Simulation summary

HfC (Fm-3m), dissolved Ni, rich limits set by the pure elements or spontaneous vacancies, ignoring other compounds / optB86b-vdW on r2SCAN geometries (remark: the same calculation in r2SCAN missed its lab check; this route is in doubt) / activation energy for Hf-vacancy-mediated diffusion at equilibrium under Hf-rich conditions, referenced to the most stable site 14.06 eV / equilibrium E_a for Hf-vacancy-assisted diffusion from the ground-state site, C-rich 9.81 eV
HfN (Fm-3m), dissolved Ca, Δμ_i ≤ 0 and vacancy E_f ≥ 0 as the only bounds on the rich limits, no limits from other compounds / RPBE on r2SCAN geometries (remark: the same calculation in r2SCAN missed its lab check) / activation energy for Hf-vacancy-mediated diffusion at equilibrium under Hf-rich conditions, referenced to the most stable site 5.14 eV / equilibrium E_a for Hf-vacancy-assisted diffusion from the ground-state site, N-rich 4.38 eV